DFT results

| Compound | Space group | Method | Theoretical maximum gap around the Fermi energy [eV] | Theoretical ε(lowest unoccupied) − ε(highest occupied) [eV] |
|---|---|---|---|---|
| SnGe2Si13 | P-42m | DD-PBE0 | 0.709 | 0.709 |